First-principles data

crystal & symmetry & system & theory & ionization potential (IP) [eV] \\
\hline
hexagonal Sr3(BO3)As & P6_3/mmc, no. 194 & (10-13) slab, half a plane of As termination above SrO3, from the bulk band edges & r2SCAN & 4.0 \\
orthorhombic magnesium zinc oxide (MgZn2O3) & Imm2, no. 44 & (132) slab, MgZn2O3 termination above MgZn2O3, from the bulk band edges & HSE06 & 6.8 \\
orthorhombic C8H24Cl4N2Pb & Cmc2_1, no. 36 & (110) slab, half a plane of H termination above H (out of 3 H), H (out of H2Cl), C, C (out of CCl), half a plane of H, H, half a plane of H, half a plane of H, C, Cl (out of CCl), C, H, HCl (out of H2Cl), 2 H (out of 3 H), half a plane of H and Pb, from the bulk band edges & HSE06 & 6.1 \\
Al8O5(BO4)(BO3)3 & C2/m & (10-1) surface, ending in 4 O over Al, half a plane of Al2O2B4 and O, from the bulk band edges & HSE06 & 9.8 \\
monoclinic SnS2O6F2 & P2_1/c, no. 14 & (010) slab, 2 O termination above S, OF and OF, from the bulk band edges & HSE06 & 8.9 \\
HgBeS2 & Pna21 & (110) surface, ending in HgS over HgS, from the bulk band edges & HSE06 & 6.4 \\
hexagonal MgCN2 & P6_3/mmc, no. 194 & (10-11) slab, half a plane of Mg termination above N, from the bulk band edges & HSE06 & 5.2 \\
monoclinic SbOCl & P2_1/c, no. 14 & (100) slab, Cl termination above Sb and Cl, from the bulk band edges & HSE06 & 7.5 \\
monoclinic V2O3(OH)2 & C2/m, no. 12 & (20-1) slab, half a plane of O termination above H, from the bulk band edges & HSE06 & 7.8 \\
RhSi3P3 & P21 & (100) surface, ending in Si over P, P, Si and Si, from the bulk band edges & HSE06 & 5.7 \\
cubic calcium zirconium selenide (Ca6ZrSe8) & Fm-3m, no. 225 & (100) slab, Ca2ZrSe4 termination above Se, from the bulk band edges & HSE06 & 5.7 \\
orthorhombic GeO2 & Pna2_1, no. 33 & (010) slab, O termination above Ge, O and O, from the bulk band edges & HSE06 & 11.1 \\
rhombohedral gadolinium molybdenum oxide (Gd6MoO12) & R-3, no. 148 & (0001) slab, 3 O termination above 3 O and 3 Gd, from the bulk band edges & HSE06 & 6.8 \\
monoclinic barium iridium silicide (BaIr2Si9) & C2/c, no. 15 & (010) slab, half a plane of Si termination above Ba, from the bulk band edges & HSE06 & 4.9 \\
stannite Cu2CdSiTe4 & I-42m, no. 121 & (110) slab, Te termination above 2 Cu, from the bulk band edges & HSE06 & 5.8 \\
monoclinic Ag2CdGeTeSe3 & Cm, no. 8 & (110) slab, half a plane of Cd termination above Te, from the bulk band edges & HSE06 & 5.3 \\
FeSi-type OsSi & P213 & (111) surface, ending in Si over 3 Os, from the bulk band edges & HSE06 & 5.4 \\
monoclinic Ca3Ge2P4 & P2_1/c, no. 14 & (010) slab, Ca2P termination above P, from the bulk band edges & HSE06 & 4.6 \\
vacancy-ordered double perovskite Rb2TeI6 & P4/mnc, no. 128 & (101) slab, I termination above RbI, from the bulk band edges & HSE06 & 6.1 \\
anti-K2NiF4-type Ba4Bi2O & - & (001) slab, Ba termination above Bi, from the bulk band edges & r²SCAN+rVV10 & 3.6 \\
tetragonal ordered BeTe0.5Se0.5 & P-4m2, no. 115 & (100) slab, BeSe termination above BeTe, from the bulk band edges & r2SCAN & 5.5 \\
trigonal ordered W0.5Mo0.5S2 & P-3m1, no. 164 & (0001) slab, S termination above W, S, S and Mo, from the bulk band edges & r²SCAN+rVV10 & 5.3 \\
GaVO4 & C2/m & (100) surface, ending in O over V, from the bulk band edges & HSE06 & 10.1 \\
FeHP2O7 & P21/c & (001) surface, ending in H over Fe, from the bulk band edges & HSE06 & 10.7 \\
tetragonal perovskite TiSnO3 & - & (100) slab, half a plane of SnO termination above TiO2, from the bulk band edges & HSE06 & 5.0 \\
kusachiite (Bi2CuO4) & - & (110) slab, half a plane of Bi termination above 2 O, from the bulk band edges & r2SCAN & 3.9 \\
Mg30CdZnO32 & P4/mmm & (001) surface, ending in Mg8O7 over O, from the bulk band edges & HSE06 & 5.5 \\
wurtzite-stannite Cu2MgSiS4 & - & (110) slab, MgS termination above CuS, from the bulk band edges & r2SCAN & 5.0 \\
tetragonal calcium silver zirconium fluoride (CaAg2ZrF8) & I-4, no. 82 & (112) slab, 3 F termination above CaAg2ZrF, from the bulk band edges & HSE06 & 7.9 \\
trigonal barium zinc oxide (BaZnO2) & P3_121, no. 152 & (01-12) slab, O termination above O and Zn, from the bulk band edges & HSE06 & 5.8 \\
cubic Ca3PI3 & I4_132, no. 214 & (100) slab, Ca termination above CaPI3, from the bulk band edges & HSE06 & 5.3 \\
tetragonal silver cadmium aluminum telluride (AgCd2AlTe4) & I-42m, no. 121 & (110) slab, Te termination above 2 Cd, from the bulk band edges & r²SCAN+rVV10 & 5.5 \\